| Compound | Case | Method | Remark | Result |
|---|---|---|---|---|
| reaction Rh(EtCp)(cod)* + H* → Rh(cod)* + EtCpH* on Rh(211) | EtCpH: 1-ethylcyclopentadiene, cod: 1,5-cyclooctadiene | harmonic transition-state theory on r2SCAN+rVV10//rev-vdW-DF2 | the same calculation in rev-vdW-DF2 missed its lab check on barriers; the saddle is only one stage's, and another may be higher; a lower path, on which other bonds change too, may exist; the barrier may be far too high, as the path may not begin at the reactant's lowest pose; DFT didn't follow the whole path; the slab's lower magnetic state isn't used | log10 of the backward rate constant in s⁻¹ (300 °C, per site at unit coverages) -8.2 |
| CH3OH* dissociation to CH3* + OH* on Ru(0001) with 2.5 acac/nm² preadsorbed | 1.59 nm² cell, acac: acetylacetonate | harmonic transition-state theory on RPBE//rev-vdW-DF2 | the barrier may be too high, as the path starts above the reactants' lowest state; the barrier may be too low, as DFT didn't follow the whole path | log10 of the backward rate constant in s⁻¹ (300 °C, per site at unit coverages) -2.4; log10 of the reaction probability per collision from the gas (300 °C, if the layer doesn't block it) -16.2 |
| the reaction BH3* → BH2* + H* on Mo(321) precovered with 10.8 F per nm² | 1.11 nm² cell | harmonic transition-state theory on r2SCAN+rVV10//rev-vdW-DF2 | the same calculation in rev-vdW-DF2 missed its lab check on clean surfaces' barriers | log10 of the backward rate constant in s⁻¹ (300 °C, per site at unit coverages) 11.4 |
| reaction N2* → 2 N* on Sc/Si-terminated ScSi(010) (axes c < a < b) | - | harmonic transition-state theory on rev-vdW-DF2 | this method missed its lab check on barriers; a lower minimum than the products' lies just after the saddle; an earlier saddle may be higher; no saddle was found on the path | log10 of the backward rate constant in s⁻¹ (300 °C, per site at unit coverages) 1.8 |
| surface reaction SiHBr3(a) → SiHBr2(a) + Br(a) on the Si termination of hexagonal MoSi2(10-11) | - | harmonic transition-state theory on optB88-vdW//rev-vdW-DF2 | the same calculation in rev-vdW-DF2 missed its lab check on barriers; the surface itself rearranges; a bond is so stretched that an adsorbate may be little more than its pieces; the saddle is mainly another motion than the bond's breaking; further bonds break past the saddle | log10 of the backward rate constant in s⁻¹ (300 °C, per site at unit coverages) 0.0 |
| adsorbed SiH2Cl2 → adsorbed SiHCl2 + adsorbed H on Ni/Si-terminated NiSi(111) bearing 1.9 Me-amd ligands per nm² | 1.54 nm² cell, Me-amd: N,N'-dimethylacetamidinate | harmonic transition-state theory on r2SCAN+rVV10//rev-vdW-DF2 | the same calculation in rev-vdW-DF2 missed its lab check on clean surfaces' barriers; the layer rearranges into a higher form than its reference, and a lower one may exist; the barrier may be too high, as the path starts above the reactants' lowest state; the search may have missed a lower arrangement of the layer; the saddle is mainly another motion than the bond's breaking | log10 of the backward rate constant in s⁻¹ (300 °C, per site at unit coverages) -2.3 |
| the reaction CH3N* → CH3* + N* on Al/Cu-terminated θ-CuAl2(101) | - | harmonic transition-state theory on r2SCAN+rVV10//rev-vdW-DF2 | the same calculation in rev-vdW-DF2 missed its lab check on barriers; the surface itself rearranges; a lower minimum than the products' lies just after the saddle | log10 of the backward rate constant in s⁻¹ (300 °C, per site at unit coverages) -10.0 |
| elementary step SiH4(ads) + F(ads) → SiH3(ads) + HF(ads) on Si-terminated Mo3Si(110) at a precoverage of 17.7 F nm⁻² | 1.35 nm² cell | harmonic transition-state theory on r2SCAN+rVV10//rev-vdW-DF2 | the same calculation in rev-vdW-DF2 missed its lab check on clean surfaces' barriers; the surface itself rearranges; the layer rearranges into a higher form than its reference, and a lower one may exist; only an estimate, as no saddle converged | log10 of the backward rate constant in s⁻¹ (300 °C, per site at unit coverages) 3.4 |
| the reaction CoH(tmeda)Cl* → Co(tmeda)Cl* + H* on Co(0001) | tmeda: tetramethylethylenediamine | harmonic transition-state theory on optB88-vdW//rev-vdW-DF2 | the same calculation in rev-vdW-DF2 missed its lab check on barriers; a pose with a barely broken bond is lower; only an estimate, as no saddle converged | log10 of the backward rate constant in s⁻¹ (300 °C, per site at unit coverages) 10.3 |